- In3YSe6 (P21/m): r2SCAN+rVV10 conduction-band density-of-states effective mass 0.12 m₀, conduction-band effective DOS at 300 K 1.1e+18 per cm³, energy difference between the first and second conduction bands 0.64 eV, hole effective mass 1.1 m₀, effective hole mass for density of states calculations 2.1 m₀, N_V (300 K) 7.6e+19 per cm³
- Ag5TbBa2S6 (C2/m): DFT-r2SCAN conduction-band density-of-states effective mass 0.63 m₀, conduction-band effective DOS at 300 K 1.3e+19 per cm³, energy difference between the first and second conduction bands 0.68 eV, hole effective mass 1.1 m₀, effective hole mass for density of states calculations 1.1 m₀, N_V (300 K) 3e+19 per cm³
- ZrCa6Se8 (Fm-3m): r2SCAN+rVV10 conduction-band density-of-states effective mass 2.0 m₀, conduction-band effective DOS at 300 K 7.3e+19 per cm³, energy difference between the first and second conduction bands 0.00 eV, hole effective mass 1.0 m₀, effective hole mass for density of states calculations 2.0 m₀, N_V (300 K) 7.1e+19 per cm³
- FeRbP3O9 (P1): r2SCAN+U conduction-band density-of-states effective mass 9.4 m₀, conduction-band effective DOS at 300 K 7.3e+20 per cm³, separation between the lowest conduction band and the next one of the same spin 0.10 eV, effective hole mass for density of states calculations 27 m₀, N_V (300 K) 3.4e+21 per cm³, splitting between the top valence band and the next same-spin band 1.65 eV
- TcRhAcO6 (P312): DFT-r2SCAN conduction-band density-of-states effective mass 3.6 m₀, conduction-band effective DOS at 300 K 1.7e+20 per cm³, separation between the lowest conduction band and the next one of the same spin 0.00 eV, hole effective mass 8.1 m₀, effective hole mass for density of states calculations 11 m₀, N_V (300 K) 9.4e+20 per cm³
- Hf2ON2 (P1): DFT-r2SCAN conduction-band density-of-states effective mass 0.65 m₀, conduction-band effective DOS at 300 K 1.3e+19 per cm³, energy difference between the first and second conduction bands 0.62 eV, hole effective mass 1.8 m₀, effective hole mass for density of states calculations 2.9 m₀, N_V (300 K) 1.2e+20 per cm³
- ZnLi4Cl6 (Cc): DFT-r2SCAN conduction-band density-of-states effective mass 0.50 m₀, conduction-band effective DOS at 300 K 8.8e+18 per cm³, energy difference between the first and second conduction bands 0.92 eV, hole effective mass 3.9 m₀, effective hole mass for density of states calculations 5.9 m₀, N_V (300 K) 3.6e+20 per cm³
- Na4FeI6F (F-43m): r2SCAN+U+rVV10 conduction-band density-of-states effective mass 2.0 m₀, conduction-band effective DOS at 300 K 7e+19 per cm³, separation between the lowest conduction band and the next one of the same spin 0.13 eV, hole effective mass 2.7 m₀, effective hole mass for density of states calculations 4.2 m₀, N_V (300 K) 2.1e+20 per cm³
- HgZnP2O7 (C2): DFT-r2SCAN conduction-band density-of-states effective mass 0.50 m₀, conduction-band effective DOS at 300 K 8.8e+18 per cm³, energy difference between the first and second conduction bands 3.70 eV, hole effective mass 1.5 m₀, effective hole mass for density of states calculations 2.3 m₀, N_V (300 K) 8.9e+19 per cm³
- KZn2BO3Cl2 (R32): DFT-r2SCAN conduction-band density-of-states effective mass 0.51 m₀, conduction-band effective DOS at 300 K 9e+18 per cm³, energy difference between the first and second conduction bands 2.50 eV, hole effective mass 2.2 m₀, effective hole mass for density of states calculations 5.8 m₀, N_V (300 K) 3.5e+20 per cm³
- ZnSnF4 (C2/c): DFT-r2SCAN conduction-band density-of-states effective mass 2.3 m₀, conduction-band effective DOS at 300 K 8.6e+19 per cm³, energy difference between the first and second conduction bands 1.12 eV, hole effective mass 2.3 m₀, effective hole mass for density of states calculations 2.7 m₀, N_V (300 K) 1.1e+20 per cm³
- InNiSr3O6 (C2/c): r2SCAN+U conduction-band density-of-states effective mass 4.3 m₀, conduction-band effective DOS at 300 K 2.2e+20 per cm³, separation between the lowest conduction band and the next one of the same spin 0.00 eV, energy distance to the bottom of the conduction band of opposite spin 1.57 eV, hole effective mass 3.9 m₀, effective hole mass for density of states calculations 4.3 m₀